First-principles data

G0W0@ωB97X-D3(BJ)//ωB97X-D3(BJ) run on gaseous CaMe2, name: dimethylcalcium finished: E_B of occupied level 1 (numbered from the HOMO, degenerate levels grouped) = 7.6 eV
G0W0@ωB97X-D3(BJ)//ωB97X-D3(BJ) run on gaseous GeCl2(NH2), name: amidodichlorogermanium (remark: not checked against measurements) finished: E_B of occupied level 1 (numbered from the HOMO, degenerate levels grouped) = 9.0 eV, E_B of occupied level 2 (numbered from the HOMO, degenerate levels grouped) = 10.8 eV, E_B of occupied level 3 (numbered from the HOMO, degenerate levels grouped) = 11.5 eV, E_B of occupied level 4 (numbered from the HOMO, degenerate levels grouped) = 11.7 eV, E_B of occupied level 5 (numbered from the HOMO, degenerate levels grouped) = 12.1 eV, E_B of occupied level 6 (numbered from the HOMO, degenerate levels grouped) = 12.6 eV
G0W0@ωB97X-D3(BJ)//ωB97X-D3(BJ) run on gaseous SbCl2(NHMe), name: dichloro(methylamido)antimony finished: E_B of occupied level 1 (numbered from the HOMO, degenerate levels grouped) = 9.7 eV
G0W0@ωB97X-D3(BJ)//ωB97X-D3(BJ) run on gaseous GaCl2(OSiH3), name: dichloro(siloxo)gallium finished: E_B of occupied level 1 (numbered from the HOMO, degenerate levels grouped) = 11.9 eV
G0W0@ωB97X-D3(BJ)//ωB97X-D3(BJ) run on gaseous AlMe(SiH3), name: methyl(silyl)aluminium (remark: not checked against measurements) finished: E_B of occupied level 1 (numbered from the HOMO, degenerate levels grouped) = 7.4 eV, E_B of occupied level 2 (numbered from the HOMO, degenerate levels grouped) = 9.6 eV, E_B of occupied level 3 (numbered from the HOMO, degenerate levels grouped) = 10.0 eV, E_B of occupied level 4 (numbered from the HOMO, degenerate levels grouped) = 12.3 eV, E_B of occupied level 5 (numbered from the HOMO, degenerate levels grouped) = 12.4 eV, E_B of occupied level 6 (numbered from the HOMO, degenerate levels grouped) = 13.0 eV
G0W0@ωB97X-D3(BJ)//ωB97X-D3(BJ) run on gaseous TiEt4, name: tetraethyltitanium (remark: not checked against measurements) finished: E_B of occupied level 1 (numbered from the HOMO, degenerate levels grouped) = 8.9 eV, E_B of occupied level 2 (numbered from the HOMO, degenerate levels grouped) = 9.3 eV, E_B of occupied level 3 (numbered from the HOMO, degenerate levels grouped) = 12.3 eV, E_B of occupied level 4 (numbered from the HOMO, degenerate levels grouped) = 12.5 eV, E_B of occupied level 5 (numbered from the HOMO, degenerate levels grouped) = 12.7 eV, E_B of occupied level 6 (numbered from the HOMO, degenerate levels grouped) = 12.9 eV
G0W0@ωB97X-D3(BJ)//ωB97X-D3(BJ) run on gaseous BMe(NH2), name: amido(methyl)boron (remark: not checked against measurements) finished: E_B of occupied level 1 (numbered from the HOMO, degenerate levels grouped) = 7.6 eV, E_B of occupied level 2 (numbered from the HOMO, degenerate levels grouped) = 11.2 eV, E_B of occupied level 3 (numbered from the HOMO, degenerate levels grouped) = 12.7 eV, E_B of occupied level 4 (numbered from the HOMO, degenerate levels grouped) = 13.0 eV, E_B of occupied level 5 (numbered from the HOMO, degenerate levels grouped) = 14.2 eV, E_B of occupied level 6 (numbered from the HOMO, degenerate levels grouped) = 14.4 eV
G0W0@ωB97X-D3(BJ)//ωB97X-D3(BJ) run on gaseous Mo(CO)5(PMe3), name: pentacarbonyl(trimethylphosphine)molybdenum (remark: not checked against measurements) finished: E_B of occupied level 1 (numbered from the HOMO, degenerate levels grouped) = 7.5 eV, E_B of occupied level 2 (numbered from the HOMO, degenerate levels grouped) = 7.8 eV, E_B of occupied level 3 (numbered from the HOMO, degenerate levels grouped) = 10.1 eV, E_B of occupied level 4 (numbered from the HOMO, degenerate levels grouped) = 12.5 eV, E_B of occupied level 5 (numbered from the HOMO, degenerate levels grouped) = 13.3 eV, E_B of occupied level 6 (numbered from the HOMO, degenerate levels grouped) = 14.1 eV
G0W0@ωB97X-D3(BJ)//ωB97X-D3(BJ) run on gaseous ZrHCl3, name: trichlorohydridozirconium (remark: not checked against measurements) finished: E_B of occupied level 1 (numbered from the HOMO, degenerate levels grouped) = 11.6 eV, E_B of occupied level 2 (numbered from the HOMO, degenerate levels grouped) = 12.2 eV, E_B of occupied level 3 (numbered from the HOMO, degenerate levels grouped) = 12.5 eV, E_B of occupied level 4 (numbered from the HOMO, degenerate levels grouped) = 12.9 eV, E_B of occupied level 5 (numbered from the HOMO, degenerate levels grouped) = 13.6 eV, E_B of occupied level 6 (numbered from the HOMO, degenerate levels grouped) = 24.9 eV
G0W0@ωB97X-D3(BJ)//ωB97X-D3(BJ) run on gaseous Ni(dmamp)2, name: bis(1-dimethylamino-2-methyl-2-propoxo)nickel (remark: not checked against measurements) finished: E_B of occupied level 1 (numbered from the HOMO, degenerate levels grouped) = 7.0 eV, E_B of occupied level 2 (numbered from the HOMO, degenerate levels grouped) = 7.4 eV, E_B of occupied level 3 (numbered from the HOMO, degenerate levels grouped) = 8.0 eV, E_B of occupied level 4 (numbered from the HOMO, degenerate levels grouped) = 8.1 eV, E_B of occupied level 5 (numbered from the HOMO, degenerate levels grouped) = 8.7 eV, E_B of occupied level 6 (numbered from the HOMO, degenerate levels grouped) = 9.1 eV
G0W0@ωB97X-D3(BJ)//ωB97X-D3(BJ) run on gaseous BMeF, name: fluoro(methyl)boron (remark: not checked against measurements) finished: E_B of occupied level 1 (numbered from the HOMO, degenerate levels grouped) = 8.5 eV, E_B of occupied level 2 (numbered from the HOMO, degenerate levels grouped) = 13.7 eV, E_B of occupied level 3 (numbered from the HOMO, degenerate levels grouped) = 14.3 eV, E_B of occupied level 4 (numbered from the HOMO, degenerate levels grouped) = 14.8 eV, E_B of occupied level 5 (numbered from the HOMO, degenerate levels grouped) = 15.1 eV, E_B of occupied level 6 (numbered from the HOMO, degenerate levels grouped) = 16.7 eV
G0W0@ωB97X-D3(BJ)//ωB97X-D3(BJ) run on gaseous WF4(OH), name: tetrafluoro(hydroxo)tungsten (remark: not checked against measurements) finished: E_B of occupied level 1 (numbered from the HOMO, degenerate levels grouped) = 9.1 eV, E_B of occupied level 2 (numbered from the HOMO, degenerate levels grouped) = 14.0 eV, E_B of occupied level 3 (numbered from the HOMO, degenerate levels grouped) = 14.0 eV, E_B of occupied level 4 (numbered from the HOMO, degenerate levels grouped) = 14.3 eV, E_B of occupied level 5 (numbered from the HOMO, degenerate levels grouped) = 14.8 eV, E_B of occupied level 6 (numbered from the HOMO, degenerate levels grouped) = 15.0 eV
G0W0@ωB97X-D3(BJ)//ωB97X-D3(BJ) run on gaseous SeH(NCO), name: hydrido(isocyanato)selenium finished: E_B of occupied level 1 (numbered from the HOMO, degenerate levels grouped) = 9.3 eV, E_B of occupied level 2 (numbered from the HOMO, degenerate levels grouped) = 11.5 eV, E_B of occupied level 3 (numbered from the HOMO, degenerate levels grouped) = 12.4 eV, E_B of occupied level 4 (numbered from the HOMO, degenerate levels grouped) = 14.3 eV, E_B of occupied level 5 (numbered from the HOMO, degenerate levels grouped) = 16.1 eV, E_B of occupied level 6 (numbered from the HOMO, degenerate levels grouped) = 16.2 eV
G0W0@ωB97X-D3(BJ)//ωB97X-D3(BJ) run on gaseous SiCl3(OH), name: trichloro(hydroxy)silane finished: E_B of occupied level 1 (numbered from the HOMO, degenerate levels grouped) = 12.0 eV, E_B of occupied level 2 (numbered from the HOMO, degenerate levels grouped) = 12.2 eV, E_B of occupied level 3 (numbered from the HOMO, degenerate levels grouped) = 12.3 eV, E_B of occupied level 4 (numbered from the HOMO, degenerate levels grouped) = 13.1 eV, E_B of occupied level 5 (numbered from the HOMO, degenerate levels grouped) = 13.6 eV, E_B of occupied level 6 (numbered from the HOMO, degenerate levels grouped) = 14.3 eV
G0W0@ωB97X-D3(BJ)//ωB97X-D3(BJ) run on gaseous TiF4(NH3), name: amminetetrafluorotitanium (remark: not checked against measurements) finished: E_B of occupied level 1 (numbered from the HOMO, degenerate levels grouped) = 13.0 eV, E_B of occupied level 2 (numbered from the HOMO, degenerate levels grouped) = 14.2 eV, E_B of occupied level 3 (numbered from the HOMO, degenerate levels grouped) = 14.6 eV, E_B of occupied level 4 (numbered from the HOMO, degenerate levels grouped) = 15.1 eV, E_B of occupied level 5 (numbered from the HOMO, degenerate levels grouped) = 15.7 eV, E_B of occupied level 6 (numbered from the HOMO, degenerate levels grouped) = 16.0 eV
G0W0@ωB97X-D3(BJ)//ωB97X-D3(BJ) run on gaseous CdMe, name: methylcadmium (remark: not checked against measurements) finished: E_B of occupied level 1 (numbered from the HOMO, degenerate levels grouped) = 7.0 eV, E_B of occupied level 2 (numbered from the HOMO, degenerate levels grouped) = 9.5 eV, E_B of occupied level 3 (numbered from the HOMO, degenerate levels grouped) = 10.5 eV, E_B of occupied level 4 (numbered from the HOMO, degenerate levels grouped) = 13.7 eV, E_B of occupied level 5 (numbered from the HOMO, degenerate levels grouped) = 17.4 eV, E_B of occupied level 6 (numbered from the HOMO, degenerate levels grouped) = 17.6 eV
G0W0@ωB97X-D3(BJ)//ωB97X-D3(BJ) run on gaseous FeH2(CO)4, name: tetracarbonyldihydridoiron (remark: not checked against measurements) finished: E_B of occupied level 1 (numbered from the HOMO, degenerate levels grouped) = 9.4 eV, E_B of occupied level 2 (numbered from the HOMO, degenerate levels grouped) = 9.6 eV, E_B of occupied level 3 (numbered from the HOMO, degenerate levels grouped) = 11.1 eV, E_B of occupied level 4 (numbered from the HOMO, degenerate levels grouped) = 14.9 eV, E_B of occupied level 5 (numbered from the HOMO, degenerate levels grouped) = 15.3 eV, E_B of occupied level 6 (numbered from the HOMO, degenerate levels grouped) = 16.2 eV
G0W0@ωB97X-D3(BJ)//ωB97X-D3(BJ) run on gaseous TiCl(OMe)3, name: chlorotrimethoxotitanium (remark: not checked against measurements) finished: E_B of occupied level 1 (numbered from the HOMO, degenerate levels grouped) = 10.5 eV, E_B of occupied level 2 (numbered from the HOMO, degenerate levels grouped) = 10.9 eV, E_B of occupied level 3 (numbered from the HOMO, degenerate levels grouped) = 11.4 eV, E_B of occupied level 4 (numbered from the HOMO, degenerate levels grouped) = 11.8 eV, E_B of occupied level 5 (numbered from the HOMO, degenerate levels grouped) = 12.1 eV, E_B of occupied level 6 (numbered from the HOMO, degenerate levels grouped) = 15.5 eV
G0W0@ωB97X-D3(BJ)//ωB97X-D3(BJ) run on gaseous CoOI, name: iodooxocobalt (remark: not checked against measurements) finished: E_B of occupied level 1 (numbered from the HOMO, degenerate levels grouped) = 10.0 eV, E_B of occupied level 2 (numbered from the HOMO, degenerate levels grouped) = 10.0 eV, E_B of occupied level 3 (numbered from the HOMO, degenerate levels grouped) = 11.1 eV, E_B of occupied level 4 (numbered from the HOMO, degenerate levels grouped) = 11.4 eV, E_B of occupied level 5 (numbered from the HOMO, degenerate levels grouped) = 12.0 eV, E_B of occupied level 6 (numbered from the HOMO, degenerate levels grouped) = 12.2 eV
G0W0@ωB97X-D3(BJ)//ωB97X-D3(BJ) run on gaseous BCl3(AsH3), name: (arsine)trichloroboron finished: E_B of occupied level 1 (numbered from the HOMO, degenerate levels grouped) = 10.5 eV, E_B of occupied level 2 (numbered from the HOMO, degenerate levels grouped) = 10.8 eV, E_B of occupied level 3 (numbered from the HOMO, degenerate levels grouped) = 11.3 eV, E_B of occupied level 4 (numbered from the HOMO, degenerate levels grouped) = 11.9 eV, E_B of occupied level 5 (numbered from the HOMO, degenerate levels grouped) = 14.1 eV, E_B of occupied level 6 (numbered from the HOMO, degenerate levels grouped) = 14.3 eV
G0W0@ωB97X-D3(BJ)//ωB97X-D3(BJ) run on gaseous MoO2Cl2(SMe2), name: dichloro(dimethyl sulfide)dioxomolybdenum (remark: not checked against measurements) finished: E_B of occupied level 1 (numbered from the HOMO, degenerate levels grouped) = 10.3 eV, E_B of occupied level 2 (numbered from the HOMO, degenerate levels grouped) = 10.8 eV, E_B of occupied level 3 (numbered from the HOMO, degenerate levels grouped) = 11.2 eV, E_B of occupied level 4 (numbered from the HOMO, degenerate levels grouped) = 11.5 eV, E_B of occupied level 5 (numbered from the HOMO, degenerate levels grouped) = 11.6 eV, E_B of occupied level 6 (numbered from the HOMO, degenerate levels grouped) = 11.9 eV
G0W0@ωB97X-D3(BJ)//ωB97X-D3(BJ) run on gaseous SiMe2(OEt)2, name: diethoxydimethylsilane finished: E_B of occupied level 1 (numbered from the HOMO, degenerate levels grouped) = 10.3 eV, E_B of occupied level 2 (numbered from the HOMO, degenerate levels grouped) = 10.6 eV, E_B of occupied level 3 (numbered from the HOMO, degenerate levels grouped) = 10.6 eV, E_B of occupied level 4 (numbered from the HOMO, degenerate levels grouped) = 11.7 eV, E_B of occupied level 5 (numbered from the HOMO, degenerate levels grouped) = 11.8 eV, E_B of occupied level 6 (numbered from the HOMO, degenerate levels grouped) = 12.8 eV
G0W0@ωB97X-D3(BJ)//ωB97X-D3(BJ) run on gaseous VOBr, name: bromooxovanadium (remark: not checked against measurements) finished: E_B of occupied level 1 (numbered from the HOMO, degenerate levels grouped) = 9.4 eV, E_B of occupied level 2 (numbered from the HOMO, degenerate levels grouped) = 10.6 eV, E_B of occupied level 3 (numbered from the HOMO, degenerate levels grouped) = 10.6 eV, E_B of occupied level 4 (numbered from the HOMO, degenerate levels grouped) = 10.7 eV, E_B of occupied level 5 (numbered from the HOMO, degenerate levels grouped) = 11.3 eV, E_B of occupied level 6 (numbered from the HOMO, degenerate levels grouped) = 11.3 eV
G0W0@ωB97X-D3(BJ)//ωB97X-D3(BJ) run on gaseous ZrFCl2, name: dichlorofluorozirconium (remark: not checked against measurements) finished: E_B of occupied level 1 (numbered from the HOMO, degenerate levels grouped) = 8.2 eV, E_B of occupied level 2 (numbered from the HOMO, degenerate levels grouped) = 12.3 eV, E_B of occupied level 3 (numbered from the HOMO, degenerate levels grouped) = 12.5 eV, E_B of occupied level 4 (numbered from the HOMO, degenerate levels grouped) = 13.0 eV, E_B of occupied level 5 (numbered from the HOMO, degenerate levels grouped) = 13.5 eV, E_B of occupied level 6 (numbered from the HOMO, degenerate levels grouped) = 15.5 eV